Calculated properties

[r2SCAN+rVV10] α-cristobalite SiO2(101) surface with 4.9 single silanol groups per nm², band of the bend of OH bonded to Si (mixed with the Si-O stretch of OH bonded to Si; motion of the slab's own bonds; 2 modes per cell) at the reacting site before the step O-H* + SiMe2(NMe2)2 → O-SiMe(NMe2)2* + CH4, supercell cross-section 1.6 nm²: participation of the named motion in the band = 62 %